Simulation summary

Q: What does SevenNet-l3i5 (machine-learned potential) give for LaCe3Co2Ni2N2 [#69]?
A: The K0 is 107 GPa.

Q: What does DFT (PBEsol) give for Ni3CuAl2 [#123]?
A: The K0 is 181 GPa.